Computed values

single strontium atom on free-standing graphene with a divacancy whose 4 rim carbons each carry one H, at its deepest site / r2SCAN+rVV10 / magnitude of z relative to the sheet midplane: 1.60 Å / Bader charge of Sr: 1.52 e / Hirshfeld spin population of Sr, N↑ − N↓: 0.00 μB / total spin moment of the cell: 0 μB / shortest Sr–C distance d_min: 2.70 Å